compound	space group	system	method	remark	quadrupole coupling eQVzz/h of ¹³⁷Ba [MHz]	field-gradient asymmetry η	net spin on the atom (in its Voronoi cell) [electrons]	net s spin on the atom (in its PAW sphere) [electrons]	net p spin on the atom (in its PAW sphere) [electrons]	net d spin on the atom (in its PAW sphere) [electrons]
monoclinic HfO2	P21/c	Ba on Hf's site next to Zr on Hf's site, charge -1, spin 1/2, about C1 symmetry, nucleus: Ba with 8 O at 2.38 to 3.28 Å, part of the defect, 4.43 Å from the atom with the most spin	HSE06	this charge is never the stable one	-118	0.73	0.023	0.002	0.016	0.008